With r²SCAN+U, we obtain for LiCoGaF₆ [No. 102] a nearest neighbours (Ga–F) of 1.90 Å, a nearest neighbours (Li–F) of 2.01 Å and a nearest neighbours (Co–F) of 2.02 Å.
With r2SCAN, we obtain for NaLi₂TaO₄ [No. 121] a nearest neighbours (Ta–O) of 1.86 Å, a nearest neighbours (Li–O) of 1.99 Å and a nearest neighbours (Na–O) of 2.35 Å.
Calculations on YCuSe₂ [No. 1] with r2SCAN yield a nearest neighbours (Cu–Se) of 2.37 Å and a nearest neighbours (Y–Se) of 2.83 Å.
Calculations on Cu2RhTeO6 [P-1] with r2SCAN yield a nearest neighbours (Cu–O) of 1.88 Å, a nearest neighbours (Te–O) of 1.88 Å and a nearest neighbours (Rh–O) of 1.98 Å.
With r2SCAN, we obtain for CsRbCdSn [No. 11] a nearest neighbours (Cd–Sn) of 2.77 Å, a nearest neighbours (Rb–Sn) of 3.91 Å and a nearest neighbours (Cs–Rb) of 3.98 Å.
With r²SCAN+rVV10, we obtain for Rb₆SbO₅Cl [No. 216] a nearest neighbours (Sb–O) of 1.88 Å, a nearest neighbours (Rb–O) of 2.69 Å and a nearest neighbours (Rb–Cl) of 4.00 Å.
Calculations on K₃Sc₂PaS₆ [No. 12] with r2SCAN yield a nearest neighbours (Sc–S) of 2.66 Å, a nearest neighbours (Pa–S) of 2.75 Å and a nearest neighbours (K–S) of 3.10 Å.
With r²SCAN+rVV10, we obtain for Ba₂AuSb₂ [No. 12] a nearest neighbours (Au–Sb) of 2.73 Å and a nearest neighbours (Ba–Sb) of 3.49 Å.
With r²SCAN+rVV10, we obtain for C₂₈H₃₄N₄ [No. 2] a nearest neighbours (C–H) of 1.08 Å, a nearest neighbours (C–N) of 1.32 Å and a nearest neighbours (C–C) of 1.37 Å.
With r2SCAN, we obtain for Na₃ZrV₂Se₆ [No. 12] a nearest neighbours (V–Se) of 2.62 Å, a nearest neighbours (Zr–Se) of 2.68 Å and a nearest neighbours (Na–Se) of 2.93 Å.
With r²SCAN+U, we obtain for MnF3 [Pbam] a nearest neighbours (Mn–F) of 1.83 Å.
With r2SCAN, we obtain for Cu₃S₂F₂ [No. 14] a nearest neighbours (Cu–F) of 1.94 Å and a nearest neighbours (Cu–S) of 2.24 Å.
With r2SCAN, we obtain for Ca4Cu2Ag5 [P2/m] a nearest neighbours (Cu–Cu) of 2.36 Å, a nearest neighbours (Cu–Ag) of 2.59 Å, a nearest neighbours (Ag–Ag) of 2.83 Å and a nearest neighbours (Ca–Cu) of 3.04 Å.
With r²SCAN+rVV10, we obtain for Tl2PbNpS4 [P2/m] a nearest neighbours (Np–S) of 2.66 Å, a nearest neighbours (Pb–S) of 2.93 Å and a nearest neighbours (Tl–S) of 3.12 Å.
Calculations on La₂AgPtO₆ [No. 12] with r2SCAN yield a nearest neighbours (Pt–O) of 2.01 Å, a nearest neighbours (Ag–O) of 2.16 Å and a nearest neighbours (La–O) of 2.34 Å.
With r2SCAN, we obtain for La₃Pd₅Si [No. 74] a nearest neighbours (Pd–Si) of 2.48 Å and a nearest neighbours (La–Pd) of 2.98 Å.
With r2SCAN, we obtain for LuAgSn [No. 189] a nearest neighbours (Ag–Sn) of 2.79 Å and a nearest neighbours (Lu–Sn) of 3.09 Å.
With r2SCAN, we obtain for HfZr₄O [No. 15] a nearest neighbours (Zr–O) of 2.26 Å and a nearest neighbours (Hf–Zr) of 3.17 Å.
Calculations on ScZrNiRu [Pmmm] with r2SCAN yield a nearest neighbours (Sc–Ni) of 2.77 Å and a nearest neighbours (Zr–Ru) of 2.77 Å.
With r2SCAN, we obtain for Yb₂GaAsO₆ [No. 12] a nearest neighbours (As–O) of 1.92 Å, a nearest neighbours (Ga–O) of 1.98 Å and a nearest neighbours (Yb–O) of 2.30 Å.
With r2SCAN, we obtain for Na₂Cr₂VSe₆ [No. 12] a nearest neighbours (Cr–Se) of 2.54 Å, a nearest neighbours (V–Se) of 2.54 Å and a nearest neighbours (Na–Se) of 2.96 Å.
Calculations on Sr₄EuCl₁₀ [No. 139] with r²SCAN+rVV10 yield a nearest neighbours (Eu–Cl) of 3.00 Å and a nearest neighbours (Sr–Cl) of 3.01 Å.
Calculations on La₄TiSn₈ [No. 25] with r2SCAN yield a nearest neighbours (Ti–Sn) of 2.70 Å, a nearest neighbours (Sn–Sn) of 2.95 Å and a nearest neighbours (La–Sn) of 3.29 Å.
With r2SCAN, we obtain for barium zinc oxysulfide [No. 156] a nearest neighbours (Zn–O) of 1.89 Å, a nearest neighbours (Zn–S) of 2.46 Å and a nearest neighbours (Ba–O) of 2.51 Å.